{"compound": "amorphous InGaZnO₄ with a low mass density of 4.75 g cm⁻³", "system": "O atom (bonded to 1 Ga and 2 Zn; 3.45 Å from the defect) at an O vacancy holding two H (charge +2; as one H on metal and a hydroxyl; the missing O was bonded to 2 In and 1 Ga; nearest metals Ga at 1.7 Å, In at 2.0 Å, In at 2.3 Å, In at 3.6 Å and Zn at 4.6 Å)", "method": "LAK on r2SCAN geometries", "remark": "such values missed their lab check; a learned potential made the glass", "¹⁷O quadrupolar coupling constant C_Q [MHz]": 4.93}
{"compound": "amorphous In-Ga-Zn oxide (In:Ga:Zn = 3:1:2)", "system": "O atom (bonded to 2 In, 1 Ga and 1 Zn; 3.91 Å from the defect) at interstitial H (charge +1; as a hydroxyl; nearest metals In at 2.6 Å, In at 2.6 Å, In at 2.7 Å, Ga at 2.8 Å and Ga at 2.9 Å)", "method": "HSE06 on r2SCAN geometries", "remark": "such values missed their lab check; a learned potential made the glass", "¹⁷O quadrupolar coupling constant C_Q [MHz]": 2.16}
{"compound": "a-GaZnO (Ga:Zn = 5:1)", "system": "O atom (bonded to 2 Ga and 1 Zn; 3.09 Å from the defect) at an O vacancy holding one H (charge +1; as H on metal; the missing O was bonded to 3 Ga; nearest metals Ga at 1.8 Å, Ga at 2.0 Å, Ga at 2.0 Å, Zn at 3.2 Å and Ga at 3.4 Å)", "method": "HSE06 on r2SCAN geometries", "remark": "such values missed their lab check; a learned potential made the glass; includes a lasting rearrangement of the glass", "¹⁷O quadrupolar coupling constant C_Q [MHz]": 5.29}